## Ta4NiGe (space group I422)
DFT-r2SCAN results
bulk modulus: 226 GPa